1. 4H-silicon carbide, interstitial Zn (Zn_i), neutral defect in the 4H polytype: DFT-HSE06 (remark: from a small supercell, whose images affect the defect strongly) nearest-neighbor Zn–Si distance 2.09 Å, k_stretch(Zn–Si) for the nearest Si 16.6 eV/Å², d(Zn–Si) for the 2nd closest Si atom 2.25 Å, bond-stretching force constant between zinc and its 2nd closest silicon atom 10.1 eV/Å²